{"compound": "Mg2Rh12B7", "space_group": "P-6", "method": "r2SCAN", "reflectivity at 450 nm [%]": 51, "reflectivity at 550 nm [%]": 58, "reflectivity at 633 nm [%]": 60, "reflectivity at 650 nm [%]": 59}
{"compound": "orthorhombic Ta4Ir5Al", "space_group": "Pmmm", "method": "r2SCAN", "reflectivity at 450 nm [%]": 53, "reflectivity at 550 nm [%]": 50, "reflectivity at 633 nm [%]": 48, "reflectivity at 650 nm [%]": 47}
{"compound": "BaRh5Si3", "space_group": "Cmcm", "method": "r2SCAN", "reflectivity at 450 nm [%]": 54, "reflectivity at 550 nm [%]": 53, "reflectivity at 633 nm [%]": 55, "reflectivity at 650 nm [%]": 55}
{"compound": "orthorhombic HfCoAs", "space_group": "Pnma", "method": "r2SCAN", "reflectivity at 450 nm [%]": 48, "reflectivity at 550 nm [%]": 47, "reflectivity at 633 nm [%]": 52, "reflectivity at 650 nm [%]": 52}
{"compound": "La2Ni3As", "space_group": "Fmmm", "method": "r2SCAN", "reflectivity at 450 nm [%]": 51, "reflectivity at 550 nm [%]": 55, "reflectivity at 633 nm [%]": 60, "reflectivity at 650 nm [%]": 60}
{"compound": "hexagonal ZrPd6Si4", "space_group": "P-6m2", "method": "r2SCAN", "reflectivity at 450 nm [%]": 47, "reflectivity at 550 nm [%]": 48, "reflectivity at 633 nm [%]": 49, "reflectivity at 650 nm [%]": 50}
{"compound": "orthorhombic CaScNi2Si4", "space_group": "Amm2", "method": "r2SCAN", "reflectivity at 450 nm [%]": 47, "reflectivity at 550 nm [%]": 46, "reflectivity at 633 nm [%]": 44, "reflectivity at 650 nm [%]": 43}
{"compound": "rhombohedral BaMgPdAl", "space_group": "R3m", "method": "r2SCAN", "reflectivity at 450 nm [%]": 27, "reflectivity at 550 nm [%]": 60, "reflectivity at 633 nm [%]": 67, "reflectivity at 650 nm [%]": 67}
{"compound": "orthorhombic CaIrIn2Ga2", "space_group": "Pmma", "method": "r2SCAN", "reflectivity at 450 nm [%]": 59, "reflectivity at 550 nm [%]": 59, "reflectivity at 633 nm [%]": 55, "reflectivity at 650 nm [%]": 54}
{"compound": "cubic La6Mg23C", "space_group": "Fm-3m", "method": "r2SCAN", "reflectivity at 450 nm [%]": 65, "reflectivity at 550 nm [%]": 69, "reflectivity at 633 nm [%]": 72, "reflectivity at 650 nm [%]": 72}
{"compound": "WC-type NbN", "space_group": "P-6m2", "method": "r2SCAN", "reflectivity at 450 nm [%]": 45, "reflectivity at 550 nm [%]": 44, "reflectivity at 633 nm [%]": 43, "reflectivity at 650 nm [%]": 43}
{"compound": "Mg8Pd2Pt", "space_group": "Immm", "method": "r2SCAN", "reflectivity at 450 nm [%]": 60, "reflectivity at 550 nm [%]": 61, "reflectivity at 633 nm [%]": 78, "reflectivity at 650 nm [%]": 80}
{"compound": "tetragonal Hf3Ru2Zn", "space_group": "P4/mmm", "method": "r2SCAN", "reflectivity at 450 nm [%]": 49, "reflectivity at 550 nm [%]": 53, "reflectivity at 633 nm [%]": 57, "reflectivity at 650 nm [%]": 58}
{"compound": "monoclinic Ba6GaBr5", "space_group": "C2/m", "method": "r2SCAN+rVV10", "reflectivity at 450 nm [%]": 15, "reflectivity at 550 nm [%]": 28, "reflectivity at 633 nm [%]": 33, "reflectivity at 650 nm [%]": 33}
{"compound": "monoclinic Th6PSe3S2", "space_group": "C2/m", "method": "r2SCAN+rVV10", "reflectivity at 450 nm [%]": 25, "reflectivity at 550 nm [%]": 63, "reflectivity at 633 nm [%]": 73, "reflectivity at 650 nm [%]": 75}
{"compound": "orthorhombic Nd2Zn5Sn", "space_group": "Cmcm", "method": "r2SCAN", "reflectivity at 450 nm [%]": 53, "reflectivity at 550 nm [%]": 49, "reflectivity at 633 nm [%]": 51, "reflectivity at 650 nm [%]": 53}
{"compound": "monoclinic ScAu4In", "space_group": "C2/m", "method": "r2SCAN", "reflectivity at 450 nm [%]": 53, "reflectivity at 550 nm [%]": 60, "reflectivity at 633 nm [%]": 62, "reflectivity at 650 nm [%]": 62}
{"compound": "tetragonal ErNi2P2", "space_group": "I4/mmm", "method": "r2SCAN", "reflectivity at 450 nm [%]": 44, "reflectivity at 550 nm [%]": 43, "reflectivity at 633 nm [%]": 48, "reflectivity at 650 nm [%]": 49}
{"compound": "YFe3Ga2", "space_group": "P6/mmm", "method": "r2SCAN", "reflectivity at 450 nm [%]": 48, "reflectivity at 550 nm [%]": 53, "reflectivity at 633 nm [%]": 54, "reflectivity at 650 nm [%]": 55}
{"compound": "orthorhombic Ca2InBi5", "space_group": "Cmmm", "method": "r2SCAN+rVV10", "reflectivity at 450 nm [%]": 67, "reflectivity at 550 nm [%]": 75, "reflectivity at 633 nm [%]": 79, "reflectivity at 650 nm [%]": 79}
{"compound": "orthorhombic Zr3Ir2PdIn2Al", "space_group": "Amm2", "method": "r2SCAN", "reflectivity at 450 nm [%]": 52, "reflectivity at 550 nm [%]": 54, "reflectivity at 633 nm [%]": 54, "reflectivity at 650 nm [%]": 54}
{"compound": "cubic Ho2Fe2O7", "space_group": "Fd-3m", "method": "r2SCAN+U", "reflectivity at 450 nm [%]": 27, "reflectivity at 550 nm [%]": 16, "reflectivity at 633 nm [%]": 14, "reflectivity at 650 nm [%]": 14}
{"compound": "KPt2Pb2", "space_group": "C2/m", "method": "r2SCAN", "reflectivity at 450 nm [%]": 46, "reflectivity at 550 nm [%]": 52, "reflectivity at 633 nm [%]": 56, "reflectivity at 650 nm [%]": 56}
{"compound": "YMg4Pd15", "space_group": "P4/mmm", "method": "r2SCAN", "reflectivity at 450 nm [%]": 58, "reflectivity at 550 nm [%]": 53, "reflectivity at 633 nm [%]": 54, "reflectivity at 650 nm [%]": 54}